Simulation summary

formula, symmetry, method, maximum local magnetic moment [μB], saturation magnetization [T], energy of the lowest non-ferromagnetic order relative to the ferromagnetic state [meV per magnetic atom]
Li4Mn(O2)3, R3c, DFT-HSE06, 4.18, 0.00, -20